{"formula": "tetragonal MgF2(100)/rhombohedral NaHF2(11-20) interface", "xc": "r2SCAN+rVV10 with HSE06 band edges", "VBO (MgF2 − NaHF2) [eV]": 0.12, "CBO (MgF2 − NaHF2) [eV]": 0.34}
{"formula": "InAlAs2(001) contacted by YGa", "xc": "r2SCAN", "interface energy E_int [J/m²]": -1.10}
{"formula": "hexagonal SrAg5(11-21) grown on orthorhombic Si2N2O(110)", "xc": "r2SCAN+rVV10", "remark": "this method failed a lab check: work of separation", "work per unit area to separate the interface into two free surfaces [J/m²]": 1.74}
{"formula": "Fm-3m CrN(100) on F-43m CdS(100)", "xc": "r2SCAN+rVV10", "work per unit area to separate the interface into two free surfaces [J/m²]": 0.98, "minimum atom–atom distance between film and substrate [Å]": 2.27, "interfacial dipole energy [eV]": -0.05}